DFT results

formula, space group, system, theory, result
GeBi2Se2Te2, Imm2, -, PBEsol, density 7.130 g/cm³; mean distance to the nearest neighbour 2.778 Å; lattice constant a 5.920 Å; lattice constant b 5.986 Å; lattice constant c 11.88 Å; mean distance from the Bi site to its first shell of neighbours 2.965 Å
RhPt, R-3m, (10-10) in-plane biaxial strain of -4.5%, SevenNet-l3i5 (machine-learned potential), "energy relative to the unstrained cell 75.55 meV/atom; mean in-plane stress, positive in tension -18.35 GPa"